compound; case; functional; remark; a_iso for technetium-99 [MHz]; technetium-99 anisotropic hyperfine coupling b (A∥ = a + 2b) [MHz]
monoclinic HfO2; Tc on Hf's site, charge 0, spin 3/2, about C1 symmetry, nucleus: Tc with 6 O at 1.93 to 2.16 Å, part of the defect and with the most spin; r2SCAN on HSE06 geometries; "transition-metal guests' couplings missed their lab check; the orbital term is left out, and may be large"; -338; 7.24